Calculated properties

Formula; Space group; System; Method; Remark; Result
orthorhombic MoAl₃Cu₂; Imm2; -; PET-OMat-S (machine-learned potential); -; elastic Debye temperature 421.0 K
tetragonal Rh₂InSi; P4/mmm; -; DFT (r2SCAN); -; "lattice constant a 2.897 Å; lattice constant c 6.984 Å"
monoclinic Zr₂TiPdTe₈; Pm; -; optB88-vdW; -; calculated band gap 0.0 eV
KTlI2; R-3m; (11-20) surface, 7.4 Å film; DFT (r2SCAN); -; calculated smallest direct gap 2.917 eV
monoclinic Ca₃Zn₂As₄(010) slab; C2/m; d_slab = 6.2 Å; DFT (r2SCAN); -; density of states within about 0.2 eV of the Fermi level 0.283 states/eV per atom
tetragonal La₂Sb; P4/nmm; neutral v_{La} center (5-fold site), supercell size: 24 atoms; DFT (LDA); -; density of states within about 0.4 eV of the Fermi level 1.227 states/eV per atom
ytterbium disilicate; -; film with its surfaces parallel to the (110) planes, ca. 11 Å thick, outermost oxygen exchanged for selenium; DFT (r2SCAN); 4f levels left out; electron affinity 3.0 eV
double perovskite strontium aluminum niobate; -; In_{Al} center, site fraction 1/4; r²SCAN+rVV10; -; "calculated widest gap near the Fermi level 3.564 eV; calculated gap between filled and empty levels 3.564 eV"
rhombohedral PtCu₃(11-20) slab; R-3m; d_slab = 6.6 Å; MACE-MPA-0 (machine-learned potential); -; surface energy 1.6 J/m²
orthorhombic Ba₅Bi₃O; Fmmm; neutral v_{Bi} center (site 2 of 3), supercell size: 36 atoms; DFT-PBEsol; -; density of states within about 0.4 eV of the Fermi level 0.216 states/eV per atom
FeB-type zirconium monogermanide; -; -; DFT (r2SCAN); -; "lattice constant a 7.102 Å; lattice constant b 3.913 Å; lattice constant c 5.412 Å; density 7.235 g/cm³; mean distance to the nearest neighbour 2.698 Å; shortest distance between two atoms 2.649 Å"
orthorhombic Ca₂VO₄(010) slab; Pbam; d_slab = 13.7 Å; DFT-PBEsol; -; ionization potential 2.3 eV
TaMo3C2N2; P-6m2; -; DFT-PBEsol; -; formation energy -0.6 eV per atom
triclinic Zr₇C₂N₅; P-1; neutral Hᵢ center, 28-atom supercell, elemental reference states; DFT (LDA); doubtful: it includes the strain energy of another functional's geometry; formation energy 0.8 eV
rhombohedral Nb₆Ru₇; R-3m; -; DFT-PBEsol; without LO-TO splitting; highest zone-center phonon frequency 292 cm⁻¹
cubic MgLaYAl; F-43m; -; DFT (r2SCAN); -; formation energy -0.3 eV per atom